First-principles data

We ran r²SCAN+U on Cu2Co3O8 (space group P-1) and found that its net magnetization is 0.00 Bohr magnetons per atom.